First-principles data

At the rev-vdW-DF2 level, *SiBrI → *SiI + *Br on Mo$_{3}$Si(110) (Si-terminated) shows a length of the breaking Br-Si bond in the transition state of 2.95 Å, a magnitude of the TS imaginary frequency with the slab atoms held fixed of 132 cm^-1, a net Bader charge of the adsorbate at the transition state of -0.48 e and a ΔE$_{ZPE}$‡ for the forward reaction of -0.01 eV.
At the LDA level, (Al, Sb) co-doped anatase TiO$_{2}$ (4 Al_Ti + 4 Sb_Ti in 8 f.u.) (lowest arrangement found, stress-free, space group P2/c, the ideal anatase cell's axes a ≤ b) (remark: the same calculation in PBEsol on the r2SCAN+rVV10 structure missed its lab check) shows an ε$_{∞}$,aa of 3.61, an ε^∞_bb of 3.61 and an optical permittivity ε$_{∞}$ along c of 3.76.
According to r²SCAN+rVV10, the reaction NH3 → NH2* + H* (dissociative adsorption) on clean molybdenum (110) surface (1.12 nm² cell) has a TS bond length of the H–N bond that is cleaved of 1.33 Å and a lower bound on the magnitude of the imaginary frequency at the transition state of 1332 cm^-1.
At the HSE06 on r²SCAN geometries level, a Ga atom (bonded to 4 O; 3.55 Å from the defect) (the higher in coupling of 2 such) at an O vacancy holding two H (charge +2; as one H on metal and a hydroxyl; the missing O was bonded to 3 Ga; nearest metals Ga at 1.6 Å, Ga at 2.0 Å, Ga at 2.3 Å, Zn at 3.1 Å and Ga at 3.2 Å) in amorphous Ga-Zn-O with Ga:Zn = 2:1 (remark: such values missed their lab check; a learned potential made the glass) shows a C_Q(⁷¹Ga) of 20.6 MHz.
According to r²SCAN-D4/SMD//B3LYP-D4 with 12 explicit outer waters, the aqueous equilibrium [Zn(H2O)6]²⁺ + C6H4NO2⁻ ⇌ [Zn(C6H4NO2)(H2O)4]⁺ + 2 H2O (ligand, in any protonation state: picolinate) (remark: the same calculation in ωB97M-V/SMD missed its lab check; the method's mean absolute error on like measurements is 1.9 log units) has a lg K for complex formation at 25 °C of 7.4.
At the r²SCAN+rVV10 level, HfI4 adsorbed on a full inhibitor layer of bis(dimethylamino)dimethylsilane (bound by SiMe2(NMe2)2 + H* → SiC4H12N* + C2H7N; 2.1 per nm²) on a-SiO$_{2}$ (4.1 OH/nm²) (1.45 nm² cell) (remark: one patch of a glass that a learned potential made; the slab has a lower form) shows a smallest separation between an Hf atom of the molecule and an N atom of an inhibitor of 2.56 Å, a nearest-neighbour distance from the molecule's Hf to surface O of 2.31 Å, an elevation of the precursor's Hf above the highest non-hydrogen atom of the undisturbed layer of -0.3 Å and a net molecular charge in the adsorbed state (Bader partitioning) of 0.04 e.
According to r²SCAN+rVV10//rev-vdW-DF2, the reaction 3 IrCl(CO)3(g) + 13/4 Si2H6(g) → Ir3Si5(s) + 3/2 SiCl2(g) + 9 CO(g) + 39/4 H2(g) (remark: this method missed its lab check, putting depositions too far uphill) has an electronic reaction energy ΔE$_{r}$ of -0.36 eV, a free energy of reaction, ΔG$_{r}$, at 200 °C and a partial pressure of 1 bar for each gas of -9.07 eV, a free energy of reaction, ΔG$_{r}$, at 300 °C and a partial pressure of 1 bar for each gas of -10.69 eV and a free energy of reaction, ΔG$_{r}$, at 400 °C and a partial pressure of 1 bar for each gas of -12.32 eV.
According to r²SCAN-D4//ωB97X-D3(BJ), the gas-phase protolysis Ru(C2H5)Cp(CO)2 + HI → Ru(C2H5)I(CO)2 + CpH (remark: the same calculation in ωB97M-V missed its lab check on activation energies) has a Δ‡H at 298 K (singlet PES, referenced to separated reactants) of 95.6 kJ/mol.
At the RPBE//r²SCAN+rVV10 level, the reaction Zr* + 4 F* + 2 SiCl4(g) → ZrF2Cl2(g) + 2 SiFCl3(g) at the added Zr atom (originally bonded to 6 F) on β-ZrF$_{4}$(100) plus one ZrF$_{4}$ formula unit (1.54 nm² cell) (remark: r2SCAN+rVV10 missed its lab check on which materials etch) shows a net reaction energy per atom removed of -0.65 eV.
According to r²SCAN-D4//ωB97X-D3(BJ), the gas-phase dissociative electron attachment e⁻ + SiF(OEt) → Si(OEt) + F⁻ (remark: not checked against measurements) has a thermochemical threshold at 0 K of 3.11 eV.
At the r²SCAN+rVV10 level, O3 adsorbed on GaN(0001), with OH on three in four of the top Ga atoms and H2O on the rest (coverage 0.95 per nm², intact) (remark: the slab has an unscreened polarization field; the surface is metastable, as it has a lower form) shows a Bader charge on the adsorbate (net, positive for electron loss) of -0.05 e and an E$_{vac}$(after adsorption) − E$_{vac}$(before adsorption) of -0.08 eV.
According to ωB97X-D3(BJ), the reactant complex of the gas-phase protolysis Al(CH3CH(CH3)O)(CH3)2 + N2H4 → Al(NH2NH)(CH3)2 + CH3CH(CH3)OH (singlet) has a r_Al–O (bond cleaved in the reaction) of 1.75 Å, a MBO(Al–O) for the bond broken during the reaction of 0.95, a r_H–N (bond cleaved in the reaction) of 1.02 Å, a MBO(H–N) for the bond broken during the reaction of 0.97, an Al-N bond distance (bond that forms during the reaction) of 2.08 Å and an Al-N Mayer bond order (bond formed by the reaction) of 0.54.
At the HISS level, near-interface trivalent silicon (two Si back bonds, one O back bond), HfO$_{2}$/SiO$_{2}$ bilayer on Si(001) (0.6 Å into the Si from interface 1, the upper (001) face of Si against SiO2, total charge 0, reaction: Si• + HF → Si-F + H) (remark: one path at one site in one model; the released atom ends up bonded, not free; not checked against measurements) shows a back-reaction barrier, E$_{b}$,rev of 1.87 eV.
At the rev-vdW-DF2 level, the (10-15) surface of Ru (P63/mmc) (outer planes as cut: Ru/Ru/Ru/Ru at depths of 0.0/0.1/0.8/0.9 Å) (remark: not checked against measurements) shows a γ$_{surf}$ of 3.34 J/m².
According to r2SCAN, the Σ7 (0001) twist grain boundary in hcp Zr (remark: this method missed its lab check; may include another fault beside the boundary) has a GBE of 0.341 J/m² and a V$_{xs}$/A of 0.04 Å.
At the DD-PBE0 on HSE06 geometries level, an interstitial Co atom in monoclinic HfO$_{2}$ (charge +2, spin 1/2, about Ci symmetry, nucleus: Hf with 7 O at 2.02 to 2.27 Å, 4.69 Å from the atom with the most spin, mean of 2 alike) shows a Voronoi spin population of the atom of 0.002 electrons.
At the r²SCAN+rVV10 level, As in place of N at the 180° domain wall on (10-10) in wurtzite GaN (the zigzag inversion boundary IDB*, charge 0, one defect per 99 Å² of wall, wall moving held flat) (remark: not checked against measurements) shows an energy barrier for the DW to step through the point defect, easy direction of motion of 3.517 eV, a barrier to the wall stepping through the defect in the less favorable direction of 3.568 eV, an overall energy barrier for the domain wall to pass the defect, easier direction of 3.687 eV, an overall migration barrier of the domain wall past the defect in the harder direction of 3.713 eV and an intrinsic domain-wall motion barrier (no defect) for the same wall area of 3.439 eV.
According to HSE06-D3(BJ)//r²SCAN+rVV10, bis(ethylcyclopentadienyl)ruthenium adsorbed on a full inhibitor layer of butanethiol (bound by BuSH + OH* → C4H9S* + H2O; 5.6 per nm²) on Cu$_{2}$O(100) surface bearing 5.6 bridging OH groups per nm², representing the native oxide of copper (1.43 nm² cell) (remark: not checked against measurements; crowded by its periodic images) has a molecular ΔE$_{ads}$ (negative for binding) of -0.54 eV.
At the HSE06 on r²SCAN geometries level, an O atom (bonded to 1 In, 1 Ga and 1 Zn; 3.16 Å from the defect) at interstitial H (charge +1; as a hydroxyl; nearest metals Ga at 2.4 Å, Ga at 2.7 Å, Zn at 2.7 Å, Ga at 2.8 Å and Ga at 3.2 Å) in amorphous InGaZnO4 (remark: such values missed their lab check; a learned potential made the glass; includes a lasting rearrangement of the glass) shows a ¹⁷O quadrupolar coupling constant C_Q of 5.42 MHz.
At the scalar-relativistic ωB97M-V level, the K + Nb system (two neutral atoms in free space) (lowest electronic state found, spin-unrestricted) (remark: unlike r2SCAN's) shows an excess of α over β electrons at an interatomic distance of 2.4 Å of 4 and an excess of α over β electrons at an interatomic distance of 2.6 Å of 4.
At the HSE06 level, an O vacancy near the interface of SiO2 on Si0.75Ge0.25(001) strained to Si (2.1 Å into the amorphous SiO2 from interface 2, at a site bonded to 2 Si) (remark: one site in one model; one charge is only metastable; this method missed its lab check; includes rebonding) shows a ΔQ = (Σ m$_{i}$ ΔR_i²)^½ between charge states +1 and 0 of 19.6 amu^½ Å.
At the ωB97M-V//PBE0-D3(BJ) level, the gas-phase reaction SnMe3(O2CH) → SnMe3 + O2CH (remark: not checked against measurements) shows a bond strength as the dissociation enthalpy at T = 298 K of 418.1 kJ/mol, a Gibbs free energy change of the reaction at 298 K and 1 bar of 367 kJ/mol, a Gibbs free energy change of the reaction at 500 K and 1 bar of 331 kJ/mol and a Gibbs free energy change of the reaction at 700 K and 1 bar of 295 kJ/mol.
According to RPBE//rev-vdW-DF2, the reaction NH* + O* → OH* + N* on Cu(111) (remark: not checked against measurements) has a ΔE$_{rxn}$ (species adsorbed separately) of 0.69 eV.
At the HSE06 on r²SCAN geometries level, a Zn atom (bonded to 4 O at 1.87 to 2.16 Å) in amorphous mixed oxide of indium, gallium and zinc in the atomic proportions 2:1:3 (defect-free, quenched sample 1) (remark: such values missed their lab check; a learned potential made the glass) shows a ⁶⁷Zn quadrupolar coupling constant C_Q of -35.2 MHz.
According to r²SCAN + T-matrix and Boltzmann transport, Cr on In's site in bixbyite In2O3 (Ia-3) (C2-symmetric In site, charge +1, 2 unpaired electrons, no free-carrier scattering, 1e20 defects/cm³) (remark: this method missed its lab check on dopants that give free carriers; leaves out scattering by the defect's spin or reorientation) has a phonon thermal conductivity at 300 K with the defect's mass mismatch but unchanged force constants of 13.1 W/m·K.
According to HSE06-D3(BJ)//r²SCAN+rVV10 with a ωB97M-V cluster correction, the reaction NH3(g) + H* → NH2* + H2(g) (exchange with a surface group; the two bonds swap partners) at a surface C atom on 4H-SiC(000$\bar{1}$) covered with H (0.98 nm² cell) (remark: not checked against measurements) has an adsorption energy before reaction (negative if bound) of -0.14 eV, an energy change on going from the separated reactants to the separated products of 1.26 eV, an energy change from separated reactants to products still adsorbed on the surface of 1.20 eV and an energy of desorption of the gaseous product of 0.06 eV.
At the rev-vdW-DF2 level, solid In(C5H10NOS)3 (C5H10NOS has SMILES CCN(CC)C(=O)[S-]) (molecular crystal, space group P-1, 2 formula units per primitive cell) (remark: this method missed its lab check on differences between like compounds; this functional's sublimation energies depend on the pseudopotentials) shows a static-lattice sublimation energy of 191.3 kJ/mol, an enthalpy of sublimation at 298 K of 186.9 kJ/mol, an energy required to separate the crystal into isolated molecules frozen at their crystal geometry of 203.0 kJ/mol and a conformational energy change from the in-crystal to the relaxed gas-phase geometry of -11.7 kJ/mol.
At the r2SCAN level, polar o-HfO$_{2}$ with 3.12% of the cations replaced by Mg and 1.56% of the O sites left vacant as compensation ((001) film at -1% biaxial strain, one quasi-random Hf31MgO63 cell, uniform polarization reversal with oxygen crossing the cation planes, through Pbcm) (remark: the same calculation in r2SCAN+rVV10 missed its lab check; real films switch at far lower fields) shows an intrinsic coercive field from the maximum slope of the switching path, forward of 18.2 MV/cm and an E$_{c}$ (intrinsic, max. path slope, backward) of 18.1 MV/cm.
According to B2GP-PLYP-D3(BJ)//ωB97X-D3(BJ), the gas-phase dissociative electron attachment e⁻ + SeCl(NHMe) → Se(NHMe) + Cl⁻ (remark: not checked against measurements) has a thermochemical threshold at 0 K of -1.02 eV.
According to RPBE//r²SCAN+rVV10, dimethylbis(methylcyclopentadienyl)hafnium adsorbed on Pt(111) (clean surface) (1.07 nm² cell) (remark: not checked against measurements; a lower, reacted state exists; its electronic state is in doubt) has a molecular ΔE$_{ads}$ (negative for binding) of 0.89 eV.
According to RPBE + dilute-defect thermodynamics, Ta_Al–Al_i defect pair in tetragonal TaAl$_{3}$ (No. 139) (lowest such form found, D022 structure) (remark: not checked against measurements) has an apparent defect formation energy at 300 °C, stoichiometric composition of 5.48 eV, an effective defect formation energy E$_{f}$,eff from the local Arrhenius slope of concentration at 300 °C, off-stoichiometric with 0.2 at.% excess Al of 6.64 eV and an effective defect formation energy E$_{f}$,eff from the local Arrhenius slope of concentration at 300 °C, off-stoichiometric with 0.2 at.% excess Ta of 4.61 eV.
At the r2SCAN level, orthorhombic RhYB$_{4}$ (No. 55) (r2SCAN structure, axes c < a < b) shows a Sharvin conductance per unit area through the (111) plane of 0.261 ×10¹⁵ S/m².